Simulation summary

formula & symmetry & functional & shear elastic modulus [GPa] & modulus of elasticity [GPa] & Poisson's ratio ν & crystallographic density Dx [g/cm^3] & bulk modulus [GPa] & universal anisotropy index A^U \\
\hline
Bi2Ca & I41/amd & r²SCAN+rVV10 & 19.5 & 50.8 & 0.31 & 8.30 & 42.4 & 0.62 \\